r2SCAN run on amorphous In-Ga-Zn oxide (In:Ga:Zn = 3:1:1), O atom (bonded to 3 In and 1 Ga; 2.68 Å from the defect) at interstitial H (charge +1; as a hydroxyl; nearest metals In at 2.6 Å, Zn at 2.7 Å, In at 2.7 Å, Ga at 2.7 Å and In at 2.8 Å) (remark: not checked against measurements; a learned potential made the glass; without the cell's charged background, about 0.2 eV higher per unit of positive charge; with the core hole its sign may differ) finished: initial-state O 1s binding-energy shift (relative to its element's mean in the defect-free film) = 0.94 eV, initial-state O 1s binding-energy shift (relative to the same atom without the defect) = 0.07 eV
PBEsol ΔSCF on r2SCAN+rVV10 geometries run on Si(111), with one Cl on each top Si atom, In atom (in C2H6In; bonded to 2 C, and to Cl of the surface) of reacted InMe3 (split into C2H6ClIn (with Cl from the slab, with no bond to the surface) and CH3 (on Si)), coverage 0.87 per nm² (remark: its lab check passed, but had no case like this; its calibration, in a metal, may not carry over; other products may be lower) finished: core-level In 3d5/2 binding energy (from the vacuum level of the adsorbate-free surface, calibrated to one measured line) = 450.12 eV
PBEsol run on interstitial C atom at the asymmetric Σ75 interface joining (3 -4 0) and (2 -11 10) faces of fcc Cu grains, 52.2° misorientation, site no. 37 of 70 in order of increasing energy from a machine-learning potential, 1.04 solutes per nm² (remark: not checked against measurements; may depend on the cell's size) finished: segregation energy from its most stable site in bulk Cu (negative if bound) = -0.52 eV
HSE06 run on wurtzite BeO, Sb_Be, Δμ_i = 0 for all elements, relative to the elemental phases (remark: not converged with the cell's size; not checked against measurements) finished: formation energy with Fermi level at valence band top (charge -4) = 42.72 eV
ωB97M-V/SMD//B3LYP-D4 run on Si–O bond cleavage in SiH(OSiH3)2–OSiH3 (hydrogen silsesquioxane cluster model) by HF with H3O⁺ in aqueous solution, explicit solvation by 3 extra waters, 1 molar etchant in preassociated form, associative channel (remark: this method missed its lab check) finished: Gibbs energy barrier at 25 °C (largest rise from the reactants or any minimum reached first) = 75.0 kJ/mol, log10 of the Eyring rate per bond in s⁻¹ (25 °C, 1 mol/L of preassociated etchant) = -0.3
ωB97X-D3(BJ) run on gaseous PtMe3⁻, singlet, anion of: trimethylplatinum finished: shortest Pt-C distance (center to ligand) = 1.984 Å, longest Pt-C distance (center to ligand) = 2.110 Å, smallest C-Pt-C angle = 91 degrees, largest C-Pt-C angle = 176 degrees
ωB97M-V/SMD//B3LYP-D4 run on wet-etch step in which aqueous OH⁻ breaks the W-O bond of the WO3 cluster model WO2(OH)-OWO2OH, 1 M etchant, +4 explicit H2O, hydrolytic cleavage (remark: this method missed its lab check; the metal has fewer neighbors than in many solids, so may react far more easily than its film; the metal may hold too few waters; ωB97M-V's barriers on metals are below measured ones; forms with a further bridge, which can be much lower, were left out) finished: Gibbs energy barrier at 25 °C (largest rise from the reactants or any minimum reached first) = 55.0 kJ/mol, log10 of the Eyring rate per bond in s⁻¹ (25 °C, 1 mol/L of etchant) = 3.2
rev-vdW-DF2 run on adsorbed ClF3 on clean NiAl(110), coverage 1.08 per nm², reacted: split into Cl (on Al and Ni) and 3 × F (on Al), 3 Cl-F bonds opened finished: shortest bond from adsorbate F to surface Al = 1.66 Å
ωB97X-D3(BJ) run on reactant complex of the gas-phase ligand exchange Ir(C2H4)2Cp + Al(CH3)3 → Ir(C2H4)2(CH3) + Al(CH3)2Cp, spin singlet finished: entropy at 298 K and 1 bar relative to the separated reactants = -204.4 J/(mol K), Ir-Al distance (additional bond between the two reactants) = 2.82 Å, Ir-Al Mayer bond order (additional bond between the two reactants) = 0.27, total Hirshfeld charge on the first reactant's atoms = 0.37 e
r2SCAN run on wurtzite ZnO:Sn with 4.17% cation-site substitution and 4.17% of cation sites vacant for charge compensation, σ = 0, monodomain, single SQS configuration, Zn44Sn2O48 (remark: not checked against measurements) finished: piezoelectric constant e33 = 1.81 C/m², piezoelectric constant e31 = -0.47 C/m², piezoelectric constant e15 = -0.43 C/m², piezoelectric constant e31,f of a clamped film = -1.52 C/m²
optB88-vdW//rev-vdW-DF2 run on the reaction Ti(N(CH3)2)3* → Ti(N(CH3)2)2* + N(CH3)2* on Si-terminated C54-TiSi2(111) (remark: this method puts whole depositions too far uphill) finished: reaction energy (each species adsorbed separately) = -0.25 eV
PBEsol + dilute-defect thermodynamics with r2SCAN vibrations run on Os2Al3 (I4/mmm), Os substituting for Al and paired with an Al self-interstitial, minimum-energy arrangement from the configurations searched (remark: not checked against measurements; uses lower magnetic states in which it wasn't relaxed) finished: log10 of the equilibrium concentration per lattice site at 400 °C (stoichiometric crystal) = -46.5, log10 of the equilibrium concentration per lattice site at 400 °C (0.2 at.% excess Al) = -51.5, log10 of the equilibrium concentration per lattice site at 400 °C (0.2 at.% excess Os) = -41.5
DD-r2SCAN run on m-HfO2, P_O, O site with 3 Hf ligands, mean bond length 2.08 Å, net spin moment 1 μB when the charge is +2 and 0 μB when it is +1, metastable geometry at charge +1 (remark: it has rearranged away from the named sites; one charge is never the lowest (negative U)) finished: transition level above valence band (+2/+1) = 3.12 eV, transition level below conduction band (+2/+1) = 3.46 eV
PBEsol run on wurtzite GaN with Li on 8.33% of the cation sites and Si on 16.7% of the cation sites, stress-free, one quasi-random Ga36Si8Li4N48 cell (remark: the same calculation in HSE06 missed its lab check) finished: theoretical band gap (counting any defect levels) = 1.09 eV
HSE06 run on InGaZnO4 (P2/m), vacancy of Zn, with its cations ordered, net spin 0 μB at charge 0 and 1 μB at charge -1, in a metastable form at charge 0 (remark: one charge is never the lowest (negative U); may be a broken-symmetry spin state) finished: transition level above valence band (0/-1) = 0.71 eV, transition level below conduction band (0/-1) = 2.31 eV
r2SCAN+rVV10 run on a shorted capacitor of tetragonal (P4mm) KNbO3 (001) between Ru-ended RuAl(001) electrodes, 17 cation planes thick, ending in NbO2, CsCl-type RuAl strained to fit the film, abrupt single-domain model (remark: the same calculation in HSE06 missed its lab check; the electrode is strained by up to 5.8%; sensitive to the k-mesh; carriers spilled into the film in r2SCAN+rVV10, so barriers and fields reflect a pinned band edge, not the interface) finished: electron barrier (interface that the polarization points away from) = 0.50 eV, electron barrier (interface that the polarization points toward) = -0.39 eV, hole barrier (interface that the polarization points away from) = 1.48 eV, hole barrier (interface that the polarization points toward) = 2.36 eV
r2SCAN+rVV10 run on wurtzite-type AlN with magnesium substituted on 16.7% and zirconium on 16.7% of the cation sites, (0001) layer biaxially strained by +2%, one quasi-random Al32Mg8Zr8N48 structure, one polar domain (remark: not checked against measurements) finished: piezoelectric constant e33 = 3.04 C/m², piezoelectric constant e31 = -0.63 C/m², piezoelectric constant e15 = -0.16 C/m², piezoelectric constant e31,f of a clamped film = -2.60 C/m²
r2SCAN run on P21/c monoclinic phase of ZrO2 with In dopants at 6.25% of cation sites and charge-neutralizing O vacancies at 1.56% of sites, fully relaxed Zr30In2O63 supercell, one special quasi-random structure (remark: not checked against measurements) finished: mean optical permittivity = 4.80
RPBE ΔSCF on r2SCAN+rVV10 geometries run on adsorbate-free W (110) facet, surface W atom (bonded to 10 W, and to F of the adsorbate; 0.2 Å above the adsorbate-free surface's top heavy atom; one of 2 alike) beside reacted SF6 (split into FS (on W) and 5 × F (on W)), surface concentration Γ = 0.88 nm⁻² (remark: its lab check passed, but had no case like this; other products may be lower) finished: core-level W 4f7/2 binding energy (from the Fermi level, calibrated to one measured line) = 31.76 eV, core-level W 4f7/2 binding-energy shift (relative to the substrate's own line) = 0.37 eV
HSE06 ΔSCF on r2SCAN+rVV10 geometries run on pristine MgO(100), Cl atom (bonded to Mg of the surface) of reacted SiMe3Cl (split into C3H9Si (on O) and Cl (on Mg)), surface concentration Γ = 0.71 nm⁻² (remark: not checked against measurements; other products may be lower) finished: core-level Cl 2p3/2 binding-energy shift (relative to Cl bonded to Si in gaseous SiMe3Cl) = -4.25 eV
rev-vdW-DF2 run on reaction Ti(CH3CH(CH3)O)4* → Ti(CH3CH(CH3)O)3(CH3C(CH3)O)* + H* on Al-terminated Al3Ti(110) (remark: this method puts whole depositions too far uphill) finished: reaction energy (each species adsorbed separately) = 0.53 eV
r2SCAN run on Mo_W in a-Ni55W45, mean value over the sites sampled (remark: a learned potential made the glass) finished: Bader charge of Mo = 0.41 e, Bader volume of Mo = 14.7 Å³, magnetic moment of Mo = 0.0 μB, distance from Mo to its nearest atom = 2.52 Å
r2SCAN+rVV10 on rev-vdW-DF2 geometries run on Co(0001) (clean surface), ordered monolayer of the thiol C11H24OS (R-SH → RS* + ½ H2, R = 11-hydroxyundecyl), surface density 4.76 molecules per nm², 1 in each cell (remark: not checked against measurements) finished: reaction energy per molecule (from the uncoated surface and the gas, negative if favourable) = -2.64 eV, work function of the uncoated surface = 5.12 eV
HSE06 run on La substituting for Hf in a stack of monoclinic HfO2(010) sandwiched between W(110) electrodes with 5.6 extra O atoms/nm², in m-HfO2, 10.6 Å from the outermost atomic plane of the electrode at interface 2, coordinated by 7 O, 9.4×10¹³ cm⁻² (remark: one site in one model; includes a wider rearrangement of the stack; a hybrid's energy for a metal is a doubtful reference; not checked against measurements) finished: formation energy at the electrode's Fermi level (against double hcp La and hcp Hf) = 1.21 eV
r2SCAN on r2SCAN+rVV10 geometries run on a-SiN:H with 20 at.% H (Si44N62H26 model), reaction Si-H + HF → Si-F + H2 of one molecule with one Si-H bond, scissile bond 1.48 Å, one site picked for a low-lying TS, Si reaction center bound to H (1.48 Å), N (1.71 Å), N (1.76 Å) and N (1.79 Å), departing H bound to 1 Si (remark: the same calculation in r2SCAN+rVV10 missed its lab check on reaction energies; the glass is a bond-switching model) finished: reaction energy (from the free gas and the empty glass, with the by-product removed to the gas, negative if favourable) = -1.49 eV
r2SCAN run on RuAl (Pm-3m), [111] tensile deformation with full transverse and shear relaxation (remark: run without spin, though a magnetic state lies lower at the highest stress) finished: distance between the Ru-Al neighbours that the load stretches most (at 0% tensile strain) = 2.582 Å, distance between the Ru-Al neighbours that the load stretches most (at 1% tensile strain) = 2.607 Å, distance between the Ru-Al neighbours that the load stretches most (at 2.5% tensile strain) = 2.646 Å, distance between the Ru-Al neighbours that the load stretches most (at 5% tensile strain) = 2.711 Å, distance between the Ru-Al neighbours that the load stretches most (at 7.5% tensile strain) = 2.775 Å, distance between the Ru-Al neighbours that the load stretches most (at 10% tensile strain) = 2.840 Å
r2SCAN on r2SCAN+rVV10 geometries run on M-phase (P21/c) HfO2 (-111) film with 6 layers of metal ions and vacuum on both sides, clean surfaces, 2 Lu substituting for Hf and 1 O vacancy per 44 Å² cell, dopants in the surface cation layer (remark: not checked against measurements) finished: solution energy (taking up bixbyite Lu2O3 and giving off monoclinic HfO2) = -0.171 eV per Lu, change on doping in the vacuum-level step (face near the dopants minus far face) = -0.89 eV
DD-PBE0 on HSE06 geometries run on beta-Si3N4, Ta_i, charge +1, spin 1, about S6 symmetry, nucleus: Si with 4 N at 1.72 to 1.76 Å, 3.48 Å from the atom with the most spin, mean of 6 alike finished: net spin on the atom (in its Voronoi cell) = 0.005 electrons
optB88-vdW//r2SCAN+rVV10 run on hydroxylated m-ZrO2(-111) with 4.5 bridging OH/nm², full inhibitor layer of (dimethylamino)trimethylsilane (bound by SiMe3(NMe2) + H* → SiC3H9* + C2H7N), lateral cell area 1.33 nm², 3.0 molecules per square nanometre (remark: r2SCAN+rVV10 missed its lab check on layers' densities and losses) finished: mean reaction energy per molecule = -1.07 eV, reaction energy of putting back the most weakly held molecule = -1.00 eV
RPBE//r2SCAN+rVV10 run on (111) surface of iridium carrying 3.9 F per nm² on the terrace, etch step *IrF + *F → IrF2(g) (the Ir is an adatom, and takes F from the terrace), 1.02 nm² supercell (remark: not checked against measurements) finished: reaction energy (to the adsorbed product in its lowest form found) = 0.30 eV
B2GP-PLYP-D3(BJ)//ωB97X-D3(BJ) run on dissociative attachment process e + ZrCl2(OH) → Cl⁻ + ZrCl(OH) in the gas phase (remark: not checked against measurements; a ground state's spin is unsure) finished: thermochemical threshold energy at 0 K = 1.87 eV
HSE06 on r2SCAN+rVV10 geometries run on BaZrO3 perovskite, (110) epilayer, biaxial strain -2%, SG Imma (remark: not checked against measurements) finished: theoretical band gap = 4.80 eV